- C15 HfW2, (311) face: r2SCAN work function φ 4.0 eV
- UCo15Ga16 in #225: r2SCAN (remark: the magnetic order is undecided) magnetic moment 0.3 μB per atom